DFT results

1. HfB₂ (P-3m1, trigonal), substitutional tin on the hafnium site, 1 out of 18: r²SCAN cell parameter a 3.129 angstrom, length of lattice vector c 3.517 angstrom, ⟨d⟩ from the doped site to its 12 NNs 2.572 angstrom, volumetric strain based on volume per atom 0.637 %
2. Rh₇Ni₂ (P-31m, trigonal), substitutional iron on the nickel site, 1 out of 6: r²SCAN cell parameter a 4.606 angstrom, length of lattice vector c 6.488 angstrom, ⟨d⟩ from the doped site to its 12 NNs 2.638 angstrom, volumetric strain based on volume per atom 0.292 %
3. SiC (P3m1, trigonal), substitutional oxygen on the carbon site (site 1 of 5), 1 out of 35: HSE cell parameter a 3.069 angstrom, length of lattice vector c 12.62 angstrom, ⟨d⟩ from the doped site to its 4 NNs 2.049 angstrom, volumetric strain based on volume per atom 0.142 %
4. ordered Sn₀.₅Ge₀.₅O₂ (Pmmm, orthorhombic), substitutional antimony on the tin site (site 2 of 2), 1 out of 6: r²SCAN cell parameter a 3.058 angstrom, lattice parameter b 6.526 angstrom, length of lattice vector c 6.564 angstrom, ⟨d⟩ from the doped site to its 6 NNs 1.979 angstrom, volumetric strain based on volume per atom 1.453 %
5. SrMn₂Sb₂ (P-3m1, trigonal), substitutional silicon on the antimony site, 1 out of 12: r²SCAN cell parameter a 4.535 angstrom, length of lattice vector c 7.779 angstrom, ⟨d⟩ from the doped site to its 4 NNs 2.556 angstrom, volumetric strain based on volume per atom -1.971 %
6. CsLi₂H₃O₃ (P2₁/m, monoclinic), substitutional potassium on the cesium site, 1 out of 4: HSE cell parameter a 6.252 angstrom, lattice parameter b 5.264 angstrom, length of lattice vector c 6.350 angstrom, ⟨d⟩ from the doped site to its 28 NNs 3.219 angstrom, volumetric strain based on volume per atom -4.665 %
7. Mn₃SnGe₂ (P6/mmm, hexagonal), substitutional indium on the germanium site, 1 out of 12: r²SCAN cell parameter a 5.290 angstrom, length of lattice vector c 4.077 angstrom, ⟨d⟩ from the doped site to its 6 NNs 2.653 angstrom, volumetric strain based on volume per atom 1.855 %
8. double perovskite MgLa₂GeO₆, substitutional copper on the germanium site, 1 out of 4: r²SCAN cell parameter a 5.527 angstrom, length of lattice vector c 13.31 angstrom, ⟨d⟩ from the doped site to its 6 NNs 1.921 angstrom, volumetric strain based on volume per atom 0.012 %
9. YNi3Zn2 (Cmmm), Hf substituting for Y, 1 in 6: r²SCAN cell parameter a 4.999 angstrom, lattice parameter b 8.441 angstrom, length of lattice vector c 4.025 angstrom, ⟨d⟩ from the doped site to its 18 NNs 3.031 angstrom, volumetric strain based on volume per atom -1.248 %
10. Al₇P₃As₄ (P1, triclinic), substitutional germanium on the arsenic site (site 4 of 4), 1 out of 8: r²SCAN cell parameter a 3.918 angstrom, lattice parameter b 6.848 angstrom, length of lattice vector c 11.98 angstrom, ⟨d⟩ from the doped site to its 4 NNs 2.465 angstrom, volumetric strain based on volume per atom 0.344 %
11. ordered GaSe₀.₂₅S₀.₇₅ (C2/m, monoclinic), substitutional indium on the gallium site (site 4 of 4), 1 out of 24: r²SCAN+D3(BJ) cell parameter a 15.87 angstrom, lattice parameter b 3.644 angstrom, length of lattice vector c 12.61 angstrom, ⟨d⟩ from the doped site to its 4 NNs 2.523 angstrom, volumetric strain based on volume per atom 0.870 %
12. TiIrSi (Pnma, orthorhombic): r²SCAN cell parameter a 6.263 angstrom, lattice parameter b 3.855 angstrom, length of lattice vector c 7.208 angstrom
13. Ba2HgSbBi (Cmc21): r²SCAN cell parameter a 4.988 angstrom, lattice parameter b 18.69 angstrom, length of lattice vector c 8.402 angstrom, volumetric mass density 6.834 g/cm^3, ⟨dNN⟩ 3.215 angstrom, shortest interatomic distance 3.003 angstrom
14. MgV₂O₄ (Imma, orthorhombic): r²SCAN cell parameter a 5.840 angstrom, lattice parameter b 5.935 angstrom, length of lattice vector c 8.476 angstrom
15. NaAlSe2 (C2/c), Sb substituting for Se, 1 in 16: r²SCAN cell parameter a 8.772 angstrom, lattice parameter b 9.312 angstrom, length of lattice vector c 6.269 angstrom, ⟨d⟩ from the doped site to its 2 NNs 2.644 angstrom, volumetric strain based on volume per atom 2.604 %
16. Ta₃Re₃S₁₁Cl (P1, triclinic), middle dopant pair: r²SCAN+D3(BJ) cell parameter a 7.875 angstrom, lattice parameter b 9.245 angstrom, length of lattice vector c 10.35 angstrom, shortest Cl···Cl pair distance d_min 3.874 angstrom
17. modified-fluorite RuO₂, substitutional selenium on the ruthenium site, with 25% selenium: r²SCAN cell parameter a 4.962 angstrom, ⟨d⟩ from the doped site to its 6 NNs 2.145 angstrom, volumetric strain based on volume per atom 7.787 %
18. CaZrF6 (Cmme), Na substituting for Ca, 1 in 4: r²SCAN cell parameter a 7.447 angstrom, lattice parameter b 10.63 angstrom, length of lattice vector c 5.185 angstrom, ⟨d⟩ from the doped site to its 6 NNs 2.371 angstrom, volumetric strain based on volume per atom 0.251 %
19. La₂Ni₃ZnSi₄ (C222, orthorhombic), substitutional cobalt on the nickel site (5-fold site), 1 out of 9: r²SCAN cell parameter a 5.796 angstrom, lattice parameter b 5.804 angstrom, length of lattice vector c 9.823 angstrom, ⟨d⟩ from the doped site to its 5 NNs 2.326 angstrom, volumetric strain based on volume per atom -0.076 %
20. Na6CdGe2 (C2/m): r²SCAN cell parameter a 10.03 angstrom, lattice parameter b 5.190 angstrom, length of lattice vector c 9.175 angstrom
21. RuIr₆Ga (P4/mmm, tetragonal), substitutional germanium on the gallium site, 1 out of 4: r²SCAN cell parameter a 3.834 angstrom, length of lattice vector c 7.686 angstrom, ⟨d⟩ from the doped site to its 12 NNs 2.732 angstrom, volumetric strain based on volume per atom 0.071 %
22. Fe₆Pt₂PdNi (P4mm, tetragonal), substitutional gallium on the platinum site (site 2 of 2), with 25% gallium: r²SCAN cell parameter a 2.684 angstrom, length of lattice vector c 17.95 angstrom, ⟨d⟩ from the doped site to its 12 NNs 2.690 angstrom, volumetric strain based on volume per atom -0.802 %
23. FePd7 (Fm-3m): r²SCAN cell parameter a 7.775 angstrom
24. Ag3Cu2NiSn2 (P-4m2): r²SCAN cell parameter a 3.952 angstrom, length of lattice vector c 8.283 angstrom
25. Cu₂ZnSiS₄ (Pmn2₁, orthorhombic), substitutional silver on the copper site, 1 out of 8: r²SCAN cell parameter a 7.326 angstrom, lattice parameter b 6.472 angstrom, length of lattice vector c 6.159 angstrom, ⟨d⟩ from the doped site to its 4 NNs 2.485 angstrom, volumetric strain based on volume per atom 1.900 %
26. LaPdBi2 (C2/m), Mg substituting for Bi (4-fold site), 1 in 16: GGA-PBEsol cell parameter a 6.639 angstrom, lattice parameter b 6.640 angstrom, length of lattice vector c 10.02 angstrom, ⟨d⟩ from the doped site to its 4 NNs 2.724 angstrom, volumetric strain based on volume per atom -0.941 %
27. TlHCl₂ (P2₁/m, monoclinic), substitutional lead on the thallium site, 1 out of 8: r²SCAN+rVV10 cell parameter a 3.810 angstrom, lattice parameter b 4.976 angstrom, length of lattice vector c 10.43 angstrom, ⟨d⟩ from the doped site to its 9 NNs 3.132 angstrom, volumetric strain based on volume per atom -0.802 %
28. Sc₂S₃ (C2/c, monoclinic): HSE cell parameter a 6.496 angstrom, lattice parameter b 10.95 angstrom, length of lattice vector c 6.349 angstrom
29. Ta₄V₃Rh (P4/mmm, tetragonal), substitutional molybdenum on the vanadium site (site 3 of 3), 1 out of 12: r²SCAN cell parameter a 4.453 angstrom, length of lattice vector c 6.318 angstrom, ⟨d⟩ from the doped site to its 8 NNs 2.728 angstrom, volumetric strain based on volume per atom 0.475 %
30. La₂Pt₄Al₃Si (C222, orthorhombic): r²SCAN cell parameter a 5.964 angstrom, lattice parameter b 6.290 angstrom, length of lattice vector c 10.22 angstrom
31. Ta₂Si (I4/mcm, tetragonal), substitutional iridium on the silicon site, 1 out of 8: r²SCAN cell parameter a 6.210 angstrom, length of lattice vector c 5.046 angstrom, ⟨d⟩ from the doped site to its 10 NNs 2.632 angstrom, volumetric strain based on volume per atom 1.308 %
32. Ta2W4CN5 (P3m1), Ti substituting for W (site 1 of 4), 6.25% Ti: r²SCAN cell parameter a 2.899 angstrom, length of lattice vector c 17.12 angstrom, ⟨d⟩ from the doped site to its 6 NNs 2.203 angstrom, volumetric strain based on volume per atom -0.195 %